## LiCaBiF6 (P-31c, trigonal)
DFT-r2SCAN results
formation energy: -3.20 eV/atom

## KTl2S2 (R-3m, rhombohedral)
r²SCAN+rVV10 results
formation energy: -0.69 eV/atom

## AgIn2Sn (P4/mmm, tetragonal)
DFT-r2SCAN results
formation energy: 0.07 eV/atom

## FrAg5Cl6 (C2/m, monoclinic)
r²SCAN+rVV10 results
formation energy: -0.88 eV/atom

## Ni12PtSb3 (P4/mmm, tetragonal)
DFT-r2SCAN results
formation energy: -0.08 eV/atom

## Zr6CoZn (I4/mmm)
DFT-r2SCAN results
formation energy: -0.12 eV/atom

## Hf2TiRu (P4/mmm, tetragonal)
DFT-r2SCAN results
formation energy: -0.38 eV/atom

## SrHgNiF6 (P-31c, trigonal)
r²SCAN+U results
formation energy: -2.68 eV/atom